compound; symmetry; theory; average electron effective mass [m_e]
YScSi2O7; C2, monoclinic; rVV10; 1.82